Calculated properties

| Compound | Symmetry | Functional | Result |
|---|---|---|---|
| Ni2TaAl | Fm-3m | DFT (r2SCAN) | bulk modulus K 211 GPa |
| Fd-3m Co3O4(100)/I-42m Cu2CdGeSe4(001) heterostructure | - | r²SCAN+rVV10 with HSE06 band edges | barrier height for holes going from Co3O4 to Cu2CdGeSe4 -1.21 eV; barrier height for electrons going from Cu2CdGeSe4 to Co3O4 1.16 eV |
| Fm-3m CaF2(110) deposited on Pmc2_1 ScAlN2(010) [wurtzite (10-10)], lattice match 3 | - | r²SCAN+rVV10 | work of separation W_sep 1.30 J/m²; d_min (film–substrate) 2.07 Å; interface dipole -0.930 eV |
| Fm-3m LaBi(100) deposited on Fm-3m Li3Sb(110), lattice match 2 | - | r²SCAN+rVV10 | d_min (film–substrate) 2.84 Å; interface dipole -0.0553 eV |